Calculations on Si4C2SnGe in I-4 with DFT (LDA) (remark: doubtful: it includes the strain energy of another functional's geometry) yield an energy of mixing from Si2CGe and Si2CSn in the I-42d structure of 24.13 meV/atom.